Calculated properties

harmonic transition-state theory on rev-vdW-DF2 predicts that the splitting of surface-bound SiH₃N(CH₃)₂ into surface-bound SiH₂N(CH₃)₂ and one hydrogen adatom on the Si termination of C54-TiSi₂(111) precovered with C₆H₆ at an areal density of 1.7 nm⁻² (surface cell area 1.82 nm²) (remark: this method missed its lab check on clean surfaces' barriers; may be too fast, as any rise to the separated fragments isn't counted) has a log10 of the forward rate constant in s⁻¹ at 200 °C of 12.9, a log10 of the forward rate constant in s⁻¹ at 300 °C of 13.0 and a log10 of the forward rate constant in s⁻¹ at 400 °C of 13.0.

harmonic transition-state theory on r²SCAN+rVV10//rev-vdW-DF2 predicts that the bond-breaking step that turns adsorbed CH₃N(CH)CH₂ into adsorbed CH₃N(CH)CH plus hydrogen adatom on Al/Ru-terminated RuAl(110) (remark: the same calculation in rev-vdW-DF2 missed its lab check on barriers; the slab's lower magnetic state isn't used) has a log10 of the forward rate constant in s⁻¹ at 200 °C of 12.8, a log10 of the forward rate constant in s⁻¹ at 300 °C of 12.7, a log10 of the forward rate constant in s⁻¹ at 400 °C of 12.7 and a log10 k_b (s⁻¹ per site, unit coverages) at 300 °C of 6.3.

harmonic transition-state theory on rev-vdW-DF2 predicts that O₂* dissociation to 2 O* on PF₃/Rh(111) at a coverage of 3.0 PF₃/nm² (surface cell area 1.01 nm²) (remark: this method missed its lab check on clean surfaces' barriers) has a log10 of the forward rate constant in s⁻¹ at 200 °C of 12.3, a log10 of the forward rate constant in s⁻¹ at 300 °C of 12.4, a log10 of the forward rate constant in s⁻¹ at 400 °C of 12.6 and a log10 k_b (s⁻¹ per site, unit coverages) at 300 °C of -10.1.

harmonic transition-state theory on RPBE//rev-vdW-DF2 predicts that the reaction Al(CH3)3Cl* + MoCl4* → Al(CH3)2Cl* + Mo(CH3)Cl4* on Mo(111) (remark: the path may rise further; the barrier may be far too high, as the path may not begin at the reactant's lowest pose; only an estimate, as no saddle converged; further bonds break past the saddle) has a log10 of the forward reaction rate per site in s⁻¹ at unit coverages and 200 °C of 5.8, a log10 of the forward reaction rate per site in s⁻¹ at unit coverages and 300 °C of 6.9, a log10 of the forward reaction rate per site in s⁻¹ at unit coverages and 400 °C of 7.7 and a log10 k_b (s⁻¹ per site, unit coverages) at 300 °C of -3.3.

harmonic transition-state theory on rev-vdW-DF2 gives CH₃CH₂I* → CH₃CHI* + H*, Ir(111), 2.5 Me-amd nm⁻² precoverage (1.61 nm² cell, Me-amd: N,N'-dimethylacetamidinate) (remark: this method missed its lab check on clean surfaces' barriers) a log10 of the forward rate constant in s⁻¹ at 200 °C of 1.8, a log10 of the forward rate constant in s⁻¹ at 300 °C of 3.5, a log10 of the forward rate constant in s⁻¹ at 400 °C of 4.8 and a log10 k_b (s⁻¹ per site, unit coverages) at 300 °C of 1.4.

harmonic transition-state theory on rev-vdW-DF2 predicts that the reaction Ni(tmeda)(C2H5)Cl* → Ni(tmeda)(C2H4)Cl* + H* on Al-terminated Ni2Al3(10-11) (tmeda: tetramethylethylenediamine) (remark: this method missed its lab check on barriers; a bond is so stretched that an adsorbate may be little more than its pieces; a pose with a barely broken bond is lower; further bonds break past the saddle) has a log10 of the forward rate constant in s⁻¹ at 200 °C of -1.2, a log10 of the forward rate constant in s⁻¹ at 300 °C of 1.3 and a log10 of the forward rate constant in s⁻¹ at 400 °C of 3.0.

harmonic transition-state theory on RPBE//rev-vdW-DF2 predicts that Al(CH₂CHCH₂)(CH₃)₂* → Al(CH₃)₂* + CH₂CHCH₂* on Al-terminated NiAl(100) (remark: no saddle was found on the path; further bonds break past the saddle) has a log10 of the forward rate constant in s⁻¹ at 200 °C of 12.6, a log10 of the forward rate constant in s⁻¹ at 300 °C of 12.9, a log10 of the forward rate constant in s⁻¹ at 400 °C of 13.1, a log10 k_b (s⁻¹ per site, unit coverages) at 300 °C of 5.6 and a log10 of the fraction of gas-phase collisions with the surface that lead to reaction at 300 °C of 0.0.

harmonic transition-state theory on optB88-vdW//rev-vdW-DF2 predicts that the reaction HfCpCl3* + Si* → HfCpCl2* + SiCl* on Si-terminated HfSi(210) (axes b < c < a) (remark: the same calculation in rev-vdW-DF2 missed its lab check on barriers; no saddle, and the path may rise further) has a log10 of the forward reaction rate per site in s⁻¹ at unit coverages and 200 °C of 4.6, a log10 of the forward reaction rate per site in s⁻¹ at unit coverages and 300 °C of 6.0, a log10 of the forward reaction rate per site in s⁻¹ at unit coverages and 400 °C of 7.1 and a log10 k_b (s⁻¹ per site, unit coverages) at 300 °C of 6.5.

harmonic transition-state theory on RPBE//rev-vdW-DF2 predicts that the reaction Si3H8* → SiH3SiH2* + SiH3* on Si-terminated PtSi(011) (axes b < a < c) precovered with 5.1 F per nm² (surface cell area 1.58 nm²) (remark: it may split as it lands; the barrier may be too high, as the path starts above the reactants' lowest state; the surface itself rearranges; the layer rearranges into a higher form than its reference, and a lower one may exist; the reactant is unbound in this method, so this means little) has a log10 of the forward rate constant in s⁻¹ at 200 °C of -24.0, a log10 of the forward rate constant in s⁻¹ at 300 °C of -17.5 and a log10 of the forward rate constant in s⁻¹ at 400 °C of -12.9.

harmonic transition-state theory on r²SCAN+rVV10//rev-vdW-DF2 gives the reaction MoO₂Br₂* + SiI₃* → MoO₂Br* + SiBrI₃* on Mo/Si-terminated tetragonal MoSi₂(110) (remark: the same calculation in rev-vdW-DF2 missed its lab check on barriers; a much lower path may exist) a log10 of the forward reaction rate per site in s⁻¹ at unit coverages and 200 °C of -2.5, a log10 of the forward reaction rate per site in s⁻¹ at unit coverages and 300 °C of 0.2, a log10 of the forward reaction rate per site in s⁻¹ at unit coverages and 400 °C of 2.2 and a log10 k_b (s⁻¹ per site, unit coverages) at 300 °C of 7.0.

harmonic transition-state theory on r²SCAN+rVV10//rev-vdW-DF2 gives the reaction CoCp(CO)2* → CoCp(CO)* + CO* on Si-terminated CoSi2(111) precovered with 6.1 Co per nm² (surface cell area 1.49 nm²) (remark: the same calculation in rev-vdW-DF2 missed its lab check on clean surfaces' barriers; may include the slab's own magnetism; an adsorbed state may be short-lived; it may split as it lands; may be too fast, as any rise to the separated fragments isn't counted) a log10 of the forward rate constant in s⁻¹ at 200 °C of 12.4, a log10 of the forward rate constant in s⁻¹ at 300 °C of 12.5 and a log10 of the forward rate constant in s⁻¹ at 400 °C of 12.6.

harmonic transition-state theory on r²SCAN+rVV10//rev-vdW-DF2 gives the reaction CHCNH* → CHCN* + H* on Al/Cu-terminated θ-CuAl2(101) (remark: the same calculation in rev-vdW-DF2 missed its lab check on barriers) a log10 of the forward rate constant in s⁻¹ at 200 °C of 2.2, a log10 of the forward rate constant in s⁻¹ at 300 °C of 4.3, a log10 of the forward rate constant in s⁻¹ at 400 °C of 5.8 and a log10 k_b (s⁻¹ per site, unit coverages) at 300 °C of 0.4.

harmonic transition-state theory on r²SCAN+rVV10//rev-vdW-DF2 predicts that the step AlF(ad) + H(ad) → HF(ad) + Al(ad) on the Pt (111) facet (remark: the same calculation in rev-vdW-DF2 missed its lab check on barriers; no saddle, and the path may rise further) has a log10 of the forward reaction rate per site in s⁻¹ at unit coverages and 200 °C of -13.5, a log10 of the forward reaction rate per site in s⁻¹ at unit coverages and 300 °C of -8.3, a log10 of the forward reaction rate per site in s⁻¹ at unit coverages and 400 °C of -4.8 and a log10 k_b (s⁻¹ per site, unit coverages) at 300 °C of 13.1.

harmonic transition-state theory on optB88-vdW//rev-vdW-DF2 predicts that CH₃CHCHC* → CH₂CHCHC* + H* on Al/Cu-terminated η2-CuAl(001) (axes b < c < a) (remark: the same calculation in rev-vdW-DF2 missed its lab check on barriers) has a log10 of the forward rate constant in s⁻¹ at 200 °C of 3.5, a log10 of the forward rate constant in s⁻¹ at 300 °C of 5.2, a log10 of the forward rate constant in s⁻¹ at 400 °C of 6.3 and a log10 k_b (s⁻¹ per site, unit coverages) at 300 °C of 3.4.

harmonic transition-state theory on optB88-vdW//rev-vdW-DF2 predicts that the reaction Co(Me-amd)* → Co* + Me-amd* on Co(0001) (Me-amd: N,N'-dimethylacetamidinate) (remark: the same calculation in rev-vdW-DF2 missed its lab check on barriers; the saddle has no imaginary mode on a rigid slab) has a log10 of the forward rate constant in s⁻¹ at 200 °C of 11.0, a log10 of the forward rate constant in s⁻¹ at 300 °C of 11.3, a log10 of the forward rate constant in s⁻¹ at 400 °C of 11.6 and a log10 k_b (s⁻¹ per site, unit coverages) at 300 °C of 11.0.

harmonic transition-state theory on r²SCAN+rVV10//rev-vdW-DF2 predicts that the reaction Ru(cymene)(tmm)* → Ru(cyclo[C(C(CH3)2)CHCHC(CH3)CHCH])(tmm)* + H* on Ru(0001) precovered with 10.1 H per nm² (1.59 nm² cell, cymene: p-cymene, tmm: trimethylenemethane) (remark: the same calculation in rev-vdW-DF2 missed its lab check on clean surfaces' barriers; the search may have missed a lower arrangement of the layer; may be too fast, as any rise to the separated fragments isn't counted) has a log10 of the forward rate constant in s⁻¹ at 200 °C of 12.1, a log10 of the forward rate constant in s⁻¹ at 300 °C of 12.2 and a log10 of the forward rate constant in s⁻¹ at 400 °C of 12.3.

harmonic transition-state theory on rev-vdW-DF2 gives the reaction SiH2I2* → SiHI2* + H* on Co/Si-terminated CoSi(100) precovered with 1.9 (EtCp) per nm² (1.56 nm² cell) (remark: this method missed its lab check on clean surfaces' barriers; it may split as it lands) a log10 of the forward rate constant in s⁻¹ at 200 °C of 11.3, a log10 of the forward rate constant in s⁻¹ at 300 °C of 11.7 and a log10 of the forward rate constant in s⁻¹ at 400 °C of 11.9.

harmonic transition-state theory on rev-vdW-DF2 predicts that the reaction Ni(CH2CHCH2)2* → Ni(CH2CHCH2)* + CH2CHCH2* on Si-terminated NiSi2(111) precovered with 15.6 Ni per nm² (1.15 nm² cell) (remark: this method missed its lab check on clean surfaces' barriers; an adsorbed state may be short-lived; an earlier saddle may be higher) has a log10 of the forward rate constant in s⁻¹ at 200 °C of 12.8, a log10 of the forward rate constant in s⁻¹ at 300 °C of 12.9 and a log10 of the forward rate constant in s⁻¹ at 400 °C of 12.9.

harmonic transition-state theory on RPBE//rev-vdW-DF2 predicts that the reaction SiH4* + Cl* → SiH3* + HCl* on Ru/Si-terminated CsCl-type RuSi(110) precovered with 7.2 Cl per nm² (0.97 nm² cell) (remark: the surface itself rearranges; the layer rearranges into a higher form than its reference, and a lower one may exist) has a log10 of the forward reaction rate per site in s⁻¹ at unit coverages and 200 °C of 5.5, a log10 of the forward reaction rate per site in s⁻¹ at unit coverages and 300 °C of 6.9 and a log10 of the forward reaction rate per site in s⁻¹ at unit coverages and 400 °C of 7.9.

harmonic transition-state theory on RPBE//rev-vdW-DF2 predicts that the dissociation of adsorbed SiHCl₃ into adsorbed SiHCl₂ and adsorbed Cl on the Si-terminated (011) surface of IrSi (b < a < c setting) precovered with 19.1 Ir per nm² (surface cell area 1.57 nm²) (remark: the surface itself rearranges; it may split as it lands; the saddle is mainly another motion than the bond's breaking; the reactant is unbound in this method, so this means little) has a log10 of the forward rate constant in s⁻¹ at 200 °C of 6.4, a log10 of the forward rate constant in s⁻¹ at 300 °C of 7.4 and a log10 of the forward rate constant in s⁻¹ at 400 °C of 8.1.